Simulation summary

With PBE0-D3(BJ) on r2SCAN+rVV10 geometries, we obtain for one He atom in amorphous SiO2 (at one cell's bottleneck, in a ring of 9 Si and 9 O atoms, centred 2.63 Å from the nearest atom of the undisturbed glass, closest contact He to O 2.66 Å) (remark: not checked against measurements; a learned potential made the glass) an overall permeation barrier along the optimal minimum-energy path (MEP) through the glass, referenced to the isolated gas species of 0.00 eV and a diffusion barrier (highest point on the lowest-barrier path through the glass, relative to the lowest-energy site) of 0.04 eV.